Within DFT-r2SCAN, the recoil ejection of TiCl from the surface of initially bare TiN(100), then modified (added Cl: 1.4 per nm²) (kick along the outward normal to the group TiCl as a whole, which has 5 Ti-N bonds to the surface and whose Ti lies 2.35 Å below the highest atom, 0.71 nm² cell at 0 K) is found to have an average Ti-N bond length to the surface before the kick of 2.15 Å, a pre-kick Ti-Cl bond length in the group of 2.35 Å, a total QTAIM charge of the group prior to recoil of 1.18 e, an atoms-in-molecules (AIM) charge on the kicked Ti before the impulse of 1.89 e and a pre-recoil average Bader net charge of the nitrogen atoms bonded to it of -1.71 e.